Simulation summary

| crystal | space group | system | method | median free path ℓ of the phonons that carry heat [nm] | thermal-conductivity-weighted median phonon group velocity [km s⁻¹] | median relaxation time τ of the heat carriers [ps] |
|---|---|---|---|---|---|---|
| LaCrSeO6 | P-31c, No. 163 | at 300 K | r²SCAN+U | 17 | 2.7 | 7.2 |
| alpha-VO(TeO3) | P21/c | at 300 K | r²SCAN+U | 65 | 2.7 | 21 |
| NaSi2N3 | Cmc21 | at 600 K | DFT (r2SCAN) | 64 | 5.4 | 9.5 |
| Dy2CuB8O16 | P21/c | at 600 K | DFT (r2SCAN) | 5.5 | 2.7 | 2.1 |